According to HSE06, interstitial Ni in cubic gallium(III) phosphide (remark: a lower state may be missing; this method missed its lab check on levels) has a ZPL position for electron capture by a center of charge +1 of 1.53 eV, a Franck–Condon shift for electron capture at charge +1 of 0.20 eV, an avg. phonon energy (e⁻ capture at q = +1) of 28 meV, a lower bound to the Huang-Rhys S factor for electron capture at a centre in charge state +1 of 7.1, a classical ΔE$_b$ for nonradiative electron capture at charge +1 of 2.18 eV and an emission peak energy for radiative electron capture in charge state +1 of 1.33 eV.
According to HSE06, the Sn–C complex (Sn$_{\mathrm{Si}}$–C$_{\mathrm{Si}}$) in α-quartz silicon dioxide (charge +1, spin 1/2, about C1 symmetry, nucleus: Si with 4 O at 1.60 to 1.67 Å, 1.67 Å from the atom with the most spin) (remark: the isotropic part lacks core polarization) has a ²⁹Si isotropic hyperfine coupling constant of 38.9 MHz and a ²⁹Si anisotropic HFCC A$_{aniso}$ (A∥ = A$_{iso}$ + 2A_aniso) of -0.95 MHz.
According to r²SCAN, interstitial F in WN (tungsten mononitride) in Pm$\bar{3}$m (minimum-energy configuration, F_N plus kicked-out N, F coordination 4 W + 1 N, off-lattice host N) has a QTAIM atomic charge q(F) of -0.80 e and a volume of the F atom's Bader basin of 9.5 Å3.
According to B2GP-PLYP-D3(BJ)//ωB97X-D3(BJ), the gas-phase dissociative electron attachment e⁻ + AlMe2(NSi2H6) → AlMe(NSi2H6)⁻ + CH3 (remark: not checked against measurements) has a thermodynamic threshold (T = 0 K) of 2.15 eV.
At the HSE06 level, a P dopant on a B site in c-boron nitride (remark: a charge may not be stable) shows an E$_{ZPL}$ (hole capture, initial charge +1) of 4.28 eV, a reorganization energy for hole capture by the q = +1 defect of 1.49 eV, an average phonon energy for hole capture in charge state +1 of 103 meV, a lower bound on the Huang–Rhys factor S for hole capture in charge state +1 of 14.5, a classical NMP hole-capture barrier (initial charge state +1) of 1.30 eV and a photoluminescence peak energy for radiative recombination of a valence-band hole with the defect in charge state +1 of 2.79 eV.
At the PBEsol level, diffusion of the Al self-interstitial along the Σ7 (321)[-111] symmetric tilt grain boundary in CsCl-type RuAl (remark: not checked against measurements; a path might leave an antisite behind; may depend on the cell's width; the defect's lowest form includes an antisite, and might come apart) shows a lowest-direction migration energy relative to bulk of 0.68 eV and a migration barrier in the easiest direction minus the bulk's, plus the segregation energy of -3.55 eV.
According to ωB97M-V/SMD//B3LYP-D4, HO$_2$⁻ oxidation of the silicon–hydrogen bond of Si(OH)F$_2$-H in aqueous medium (3 more waters included explicitly, 1 mol dm⁻³ etchant, oxidation proceeds stepwise) (remark: this method missed its lab check; probably too high, as this functional overestimates saddles with a long O-O bond) has a ΔG(TS2) vs. separated reactants (O–H formation, Si–H and O–O scission, H transfer, 25 °C) of 31.6 kJ/mol.
At the PBEsol + Boltzmann transport level, C40 VSi2(0001) with a flat, clean surface (primitive surface cell) (remark: the same calculation in r2SCAN missed its lab check on pure metals; a lower electronic state was found but not used) shows a diffusivity of surface scattering, 1 - p (0 if perfectly specular) of 0.131, a ⟨Δρ·d⟩ per surface, average over current directions, thick film of 3.24 μΩ cm nm, a (ρ − ρ$_{bulk}$)·t per surface of a thick film (current along the lower-ρ of two perpendicular surface axes) of 2.44 μΩ cm nm, a product of film thickness and surface-induced resistivity increase per surface (thick film, current along the more resistive of two orthogonal in-plane directions) of 4.05 μΩ cm nm, an unrelaxed 1 − p, with p the Fuchs specularity parameter (0 for specular reflection) of 0.149 and a (ρ − ρ$_{bulk}$)·d per surface of a thick film in the fully diffuse limit of 24.70 μΩ cm nm.
According to r²SCAN+rVV10, a Pca2_1 ZrO$_2$ (111) slab in vacuum (5 cation layers) (ε$_{biaxial}$ = +1.5%, bare slab, polar axis ∥ [001]) (remark: not checked against measurements; includes the effect of the field from its faces' net charge) has an excess stress per surface in the direction of the 7.28 Å cell edge (positive values tensile) of 2.25 N/m, an excess in-plane normal force per unit width per face perpendicular to the 7.28 Å cell edge (positive in tension) of 1.05 N/m and an absolute off-diagonal in-plane component of the excess stress tensor per face, with one axis along the 7.28 Å cell edge of 0.17 N/m.
According to r²SCAN with spin–orbit coupling, MoP in P-6m2 (r2SCAN structure) has a mean Fermi velocity v$_F$ of 7.04 ×10⁵ m/s.
At the r²SCAN-D4//ωB97X-D3(BJ) level, gaseous SiHBr (name: bromosilylene) (remark: not checked against measurements) shows a vertical electron affinity EA_v of 1.31 eV, an adiabatic electron affinity E$_{ea}$ of 1.50 eV and a vertical detachment energy of the anion of 1.62 eV.
According to r²SCAN+rVV10, interstitial Si in 1T-hafnium disulphide (remark: the guest may have taken a host atom's site) has a nearest-neighbour distance d$_{NN}$ of Si (neighbour: S), charge +4 of 2.14 angstrom and a nearest-neighbour distance d$_{NN}$ of Si (neighbour: S), charge +2 of 2.23 angstrom.
At the r²SCAN level, Ta in Im-3m (in compression along [110], other stresses relaxed) shows a lowest vibrational frequency of a small supercell strained 10% in compression (rigid translations removed, imaginary shown as negative) of 0.90 THz.
According to HISS, a Cd dopant on a Si site in 4H-carborundum (at the h site of Si, total magnetic moment 2 μ_B for q = 0 and 1 μ_B for q = -1) (remark: such barriers missed their lab check, and real ones can be far lower) has a ΔE$_b$ for h⁺ capture (Marcus), initial charge state -1 of 0.40 eV.
According to rev-vdW-DF2//r²SCAN+rVV10, H2 adsorbed on amorphous Al2O3 with 7.2 OH per nm², carrying the product of Mo(C6H6)2 → Mo(C6H6)* + C6H6 (1.11 nm² cell) (remark: not checked against measurements; one patch of a glass that a learned potential made; the precursor's own reaction is doubtful; the slab has a lower form) has a molecular ΔE$_{ads}$ (negative for binding) of -0.30 eV.
According to r²SCAN, CoTe2 in P-3m1 (r2SCAN structure) (remark: without dispersion, so weakly bound layers or chains may lie too far apart) has an a-axis ρ₀λ figure of merit in the constant-mean-free-path approximation of 12.7 ×10⁻¹⁶ Ω m², a product of bulk resistivity and electron mean free path for current along c, with constant mean free path of 31.6 ×10⁻¹⁶ Ω m² and a ρλ product (constant mean free path, from the direction-averaged conductivity) of 15.9 ×10⁻¹⁶ Ω m².
At the r²SCAN on HSE06 geometries level, a vacancy of Si next to interstitial H in zinc-blende SiGe in F-43m (an ordered alloy, charge -1, spin 1, about C3v symmetry, nucleus: Si with 4 Ge at 2.40 to 2.43 Å, 2.43 Å from the atom with the most spin, mean of 6 alike) (remark: the isotropic part lacks core polarization) shows a ²⁹Si isotropic hyperfine coupling constant of -16.0 MHz and a ²⁹Si anisotropic HFCC A$_{aniso}$ (A∥ = A$_{iso}$ + 2A_aniso) of -2.97 MHz.
At the ωB97M-V//ωB97X-D3(BJ) level, gaseous Ta(NMe2)2⁺ (singlet, cation of: bis(dimethylamido)tantalum) (remark: a ground state's spin is unsure; spin-contaminated) shows a triplet energy relative to the singlet (without ZPE) of 0.10 eV.
At the r²SCAN+rVV10 level, the reaction SiH3(nBu) → C4H11Si* + H* (by C-H scission; SiH3(nBu) = butylsilane) on clean Cu(111) (A = 0.88 nm² per cell) (remark: not checked against measurements) shows a ΔE$_{rxn}$ (separated reactants → adsorbed products, surface annealed) of -0.41 eV.
According to r²SCAN molecular dynamics, one impact of a neutral 25 eV Ar atom on Si(100)-(2×1), with one F on each dimer atom (incident along the normal, aimed at a point 0.1 Å from the highest atom, which is F, on a line that passes 0.11 Å from F 1.5 Å above the top and 0.60 Å from Si at the top, slab at 0 K, depths below the host's highest atom, negative above it) (remark: one trajectory, not a mean) has a rise in potential energy 483.3 fs into the simulation of 9.64 eV.
At the r²SCAN+rVV10 with HSE06 band edges level, a Sn dopant on an Al site in ordered In$_{0.75}$Al$_{0.25}$As in P$\bar{4}$3m (atomically ordered alloy, each species in equilibrium with its pure elemental phase) (remark: not checked against measurements) shows a formation energy (E$_F$ = E$_g$/2) of 0.88 eV and a thermodynamically stable charge state at E$_F$ = E$_{VBM}$ + E$_g$/2 of 1 e.
At the r²SCAN+rVV10 level, Ta(NMe2)5 adsorbed on bare Mo(110) (0.89 intact molecules per nm²) (remark: partly dissociated, with a bond stretched by over 18%; at best metastable, as a reacted form is lower in r2SCAN+rVV10) shows a largest C-N bond length change, adsorbed minus free molecule of 0.021 angstrom.
At the CCSD(T)//ωB97X-D3(BJ) level, the gas-phase dissociation Ni(CNMe) → Ni + CNMe (CNMe: methyl isocyanide) (remark: not checked against measurements; some of this molecule's thresholds have a large triples correction) shows a bond dissociation energy at 0 K of 2.00 eV.
According to LAK on r²SCAN geometries, an O atom (bonded to 2 In and 2 Ga at 1.94 to 2.22 Å) in amorphous In-Ga oxide (In:Ga = 2:1) (defect-free, quenched sample 1) (remark: such values missed their lab check; a learned potential made the glass) has a ¹⁷O quadrupole coupling constant (C_Q) of -2.15 MHz.